AgIn₂SbTe₂ in I4̄m2, at 300 K by r2SCAN+rVV10 → cubic forces at classical thermal displacements percent of harmonic 22, four phonon percent of heat carrying phonons scattering 31, tunnelling percent of conductivity 4